Simulation summary

formula	symmetry	system	functional	remark	result
Cu	Fm-3m	cleavage through a sheet of Cr on Cu sites in the (111) plane, 4.52 Cr per nm² or 1 per 4 primitive cells of the plane, neutral cell, cut between atomic planes 2.06 Å apart	r²SCAN	-	largest local moment μ_max for a cleavage gap opened by 0.25 Å without relaxation 3.28 μ_B; largest local moment μ_max for a cleavage gap opened by 0.45 Å without relaxation 3.32 μ_B; largest local moment μ_max for a cleavage gap opened by 0.5 Å without relaxation 3.33 μ_B; largest local moment μ_max for a cleavage gap opened by 0.65 Å without relaxation 3.35 μ_B; largest local moment μ_max for a cleavage gap opened by 0.9 Å without relaxation 3.37 μ_B; largest local moment μ_max for a cleavage gap opened by 1.4 Å without relaxation 3.39 μ_B
RuO2 + F⁻ channel of DEA to gaseous RuO2F	-	-	r2SCAN-D4//ωB97X-D3(BJ)	not checked against measurements	0 K thermochemical limit for the reaction 1.41 eV
the gas-phase ion-pair formation e⁻ + InH3(PH3) → InH3⁻ + PH3⁺ + e⁻	-	-	CCSD(T)//ωB97X-D3(BJ)	not checked against measurements	0 K thermochemical limit for the reaction 9.64 eV
reaction Zr(Cp)* + H* → Zr* + CpH* on Si-terminated ZrSi2(021) (axes c < a < b)	-	-	RPBE//rev-vdW-DF2	this method puts whole depositions too far uphill	surface reaction energy ΔE, each adsorbate in its own cell 2.28 eV
a-InGaZnO4 model prepared by cooling at 270 K/ps	-	O atom (bonded to 2 Ga; 3.87 Å from the defect) at an O vacancy holding one H (charge +1; as H on metal; the missing O was bonded to 1 In, 1 Ga and 1 Zn; nearest metals Ga at 2.0 Å, In at 2.1 Å, Zn at 2.7 Å, In at 3.1 Å and Ga at 3.4 Å)	HSE06 on r2SCAN geometries	such values missed their lab check; a learned potential made the glass	¹⁷O quadrupolar coupling constant C_Q -5.77 MHz
interstitial molecular O2 in amorphous In-Ga-Zn-O with In:Ga:Zn of 5:1:3	-	site: beside a void, species at charge 0: triplet O2, metal bonds: none for one O and In at 2.59 Å for the other, Fermi level: CBM, reference: O2 gas	r²SCAN	a learned potential made the glass; not checked against measurements, and a related check on crystals missed; without dispersion; one site in one model; in a larger cell the conduction band may take its electrons	formation energy at charge -2 0.44 eV
SrTiO3/CaZrO3 superlattice (perovskite structure, (110) orientation)	-	1 and 1 cation planes in turn, stress-free, space group Ccc2, pseudocubic axes a ≤ b	DFT-LDA	not checked against measurements; omits the quantum motion that keeps real SrTiO3 non-polar	avg. Ti polar shift ∥ a 0.000 Å; mean polar off-centring of titanium along the b axis 0.000 Å; site-averaged Ti polar displacement δ_c 0.225 Å
Cu in bcc Mo (at the Σ13 (431)[-111] STGB)	-	substitutional (Mo replaced), solute loading 3.95 atoms per nm²	LAK + Landauer transport	the same calculation in r2SCAN missed its lab check on pure metals' clean boundaries; may not be converged	solute-induced increase in specific grain boundary resistance 0.044 fΩ m²; resistance–area product (RA) 0.907 fΩ m²; mean electron reflectivity 50.8 %; Landauer–Büttiker conductance per unit area 0.5599 ×10¹⁵ S/m²